DFT results

| Crystal | Case | Method | Deformation energy of the surface [eV] | Deformation energy of the adsorbate [eV] | Interaction energy of the deformed adsorbate and surface [eV] | Nonlocal dispersion term of the adsorption energy [eV] | Zero-point energy change on adsorption [eV] | Highest harmonic wavenumber of the adsorbate [cm-1] |
|---|---|---|---|---|---|---|---|---|
| NH3 adsorbed on α-quartz SiO2(0001) with 9.7 F per nm² | coverage 0.70 per nm², intact | r2SCAN+rVV10 | 1.15 | 0.00 | -1.82 | -0.13 | 0.16 | 3563 |